Relaxed structures from a DFT study of C2H4 adsorbed on Al-terminated NiAl(100)

They can include metastable forms and reference structures, such as a clean host or a free molecule. Learned potentials proposed many of the starting structures, and made any amorphous part.

A slab (Al48C2H4Ni36), relaxed in rev-vdW-DF2 with the first 48 atoms held:
90
Lattice="10.3862 0 0 -3.9947 9.5872 0 0 0 25" pbc="T T F"
Al 1.997 0.4 6
Al 5.992 1.198 6
Al -0.399 1.997 6
Al 3.595 2.796 6
Al 7.59 3.595 6
Al 1.198 4.394 6
Al 5.193 5.193 6
Al -1.198 5.992 6
Al 2.796 6.791 6
Al 6.791 7.59 6
Al 0.399 8.389 6
Al 4.394 9.188 6
Ni 0 0 7.44
Ni 3.995 0.799 7.44
Ni 7.989 1.598 7.44
Ni 1.598 2.397 7.44
Ni 5.593 3.196 7.44
Ni -0.799 3.995 7.44
Ni 3.196 4.794 7.44
Ni 7.19 5.593 7.44
Ni 0.799 6.392 7.44
Ni 4.794 7.19 7.44
Ni -1.598 7.989 7.44
Ni 2.397 8.788 7.44
Al 1.997 0.4 8.881
Al 5.992 1.198 8.881
Al -0.399 1.997 8.881
Al 3.595 2.796 8.881
Al 7.59 3.595 8.881
Al 1.198 4.394 8.881
Al 5.193 5.193 8.881
Al -1.198 5.992 8.881
Al 2.796 6.791 8.881
Al 6.791 7.59 8.881
Al 0.399 8.389 8.881
Al 4.394 9.188 8.881
Ni 0 0 10.321
Ni 3.995 0.799 10.321
Ni 7.989 1.598 10.321
Ni 1.598 2.397 10.321
Ni 5.593 3.196 10.321
Ni -0.799 3.995 10.321
Ni 3.196 4.794 10.321
Ni 7.19 5.593 10.321
Ni 0.799 6.392 10.321
Ni 4.794 7.19 10.321
Ni -1.598 7.989 10.321
Ni 2.397 8.788 10.321
Al 2.008 0.404 11.78
Al 6.025 1.209 11.769
Al -0.397 2 11.773
Al 3.594 2.785 11.778
Al 7.591 3.607 11.778
Al 1.196 4.392 11.773
Al 5.16 5.182 11.769
Al -1.21 5.987 11.78
Al 2.783 6.77 11.768
Al 6.789 7.625 11.769
Al 0.401 8.354 11.769
Al 4.408 9.209 11.768
Ni 4.09 0.735 13.215
Ni 7.096 5.657 13.215
Ni 4.77 7.207 13.191
Ni 2.421 8.772 13.191
Ni 0.011 0.076 13.302
Ni 8.06 1.639 13.306
Ni 1.55 2.432 13.259
Ni 5.593 3.196 13.268
Ni -0.752 3.96 13.259
Ni 3.125 4.753 13.305
Ni 0.787 6.316 13.301
Ni -1.598 7.989 13.274
Al 2.065 0.427 14.584
Al 6.051 1.186 14.609
Al 3.598 2.721 14.575
Al 7.587 3.67 14.575
Al 5.134 5.205 14.609
Al -1.266 5.965 14.584
Al 2.807 6.808 14.606
Al 6.757 7.638 14.61
Al 0.433 8.34 14.61
Al 4.383 9.171 14.606
Al -0.391 1.992 14.816
Al 1.19 4.4 14.816
C -0.095 2.598 16.719
C 0.893 3.794 16.719
H -1.076 2.907 17.117
H 1.875 3.485 17.117
H 0.253 1.772 17.362
H 0.545 4.62 17.361

A slab (Al48C2H4Ni36), relaxed in rev-vdW-DF2 with the first 48 atoms held:
90
Lattice="10.3862 0 0 -3.9947 9.5872 0 0 0 25" pbc="T T F"
Al 1.997 0.4 6
Al 5.992 1.198 6
Al -0.399 1.997 6
Al 3.595 2.796 6
Al 7.59 3.595 6
Al 1.198 4.394 6
Al 5.193 5.193 6
Al -1.198 5.992 6
Al 2.796 6.791 6
Al 6.791 7.59 6
Al 0.399 8.389 6
Al 4.394 9.188 6
Ni 0 0 7.44
Ni 3.995 0.799 7.44
Ni 7.989 1.598 7.44
Ni 1.598 2.397 7.44
Ni 5.593 3.196 7.44
Ni -0.799 3.995 7.44
Ni 3.196 4.794 7.44
Ni 7.19 5.593 7.44
Ni 0.799 6.392 7.44
Ni 4.794 7.19 7.44
Ni -1.598 7.989 7.44
Ni 2.397 8.788 7.44
Al 1.997 0.4 8.881
Al 5.992 1.198 8.881
Al -0.399 1.997 8.881
Al 3.595 2.796 8.881
Al 7.59 3.595 8.881
Al 1.198 4.394 8.881
Al 5.193 5.193 8.881
Al -1.198 5.992 8.881
Al 2.796 6.791 8.881
Al 6.791 7.59 8.881
Al 0.399 8.389 8.881
Al 4.394 9.188 8.881
Ni 0 0 10.321
Ni 3.995 0.799 10.321
Ni 7.989 1.598 10.321
Ni 1.598 2.397 10.321
Ni 5.593 3.196 10.321
Ni -0.799 3.995 10.321
Ni 3.196 4.794 10.321
Ni 7.19 5.593 10.321
Ni 0.799 6.392 10.321
Ni 4.794 7.19 10.321
Ni -1.598 7.989 10.321
Ni 2.397 8.788 10.321
Al 1.995 0.434 11.769
Al 5.994 1.163 11.77
Al -0.385 2.018 11.768
Al 3.606 2.801 11.779
Al 7.623 3.607 11.769
Al 1.2 4.397 11.773
Al 5.193 5.181 11.78
Al -1.198 6.004 11.78
Al 2.795 6.788 11.773
Al 6.758 7.578 11.769
Al 0.389 8.384 11.779
Al 4.38 9.167 11.768
Ni 10.362 0.016 13.19
Ni 8.014 1.582 13.19
Ni 5.688 3.132 13.216
Ni -1.693 8.053 13.216
Ni 3.995 0.799 13.271
Ni 1.609 2.477 13.305
Ni -0.732 4.035 13.302
Ni 3.146 4.825 13.259
Ni 7.19 5.593 13.274
Ni 0.849 6.36 13.259
Ni 4.727 7.15 13.302
Ni 2.386 8.708 13.305
Al 1.963 0.449 14.61
Al 6.027 1.148 14.61
Al -0.41 1.981 14.606
Al 3.665 2.824 14.578
Al 7.648 3.582 14.61
Al 5.194 5.119 14.583
Al -1.199 6.066 14.583
Al 6.733 7.603 14.61
Al 0.33 8.362 14.578
Al 4.405 9.204 14.606
Al 1.194 4.398 14.816
Al 2.801 6.787 14.816
C 1.605 4.923 16.721
C 2.393 6.261 16.721
H 2.202 4.115 17.177
H 1.796 7.069 17.178
H 0.678 4.994 17.315
H 3.32 6.19 17.314
